DFT results

Compound & System & Theory & d(Si-N) of the new bond, product [Å] \\
\hline
β-Si$_3$N$_4$(0001) surface with 6.0 NH$_2$/nm² and 6.0 NH/nm² & reaction N-H* + SiH(NMe2)3 → N-Si(NMe2)3* + H2 (first ligand exchange), surface cell area 1.50 nm² & r2SCAN+rVV10 & 1.72 \\